First-principles data

- YMn2Ge2 (I4/mmm): HSE06 lowest zone-center optical phonon frequency (negative if imaginary) 120.2 cm⁻¹
- tetragonal magnesium oxide (P42/mnm), -1.5% [110] uniaxial strain, lateral dimensions fixed: PBEsol computed band gap 3.40 eV [observed: unstrained MgO (Fm-3m): band gap = 7.8 eV (direct)]
- Na2LiN9 (C2/m): r2SCAN average high-frequency dielectric constant 2.448, orientationally averaged refractive index in the long-wavelength limit 1.565
- monoclinic HgCdSeTe (Pm), uniaxially strained by +0.8% along [001]: HSE06 computed minimum direct energy gap 0.496 eV, elastic strain energy 0.291 meV atom⁻¹, applied uniaxial stress (σ > 0 for tension) 0.367 GPa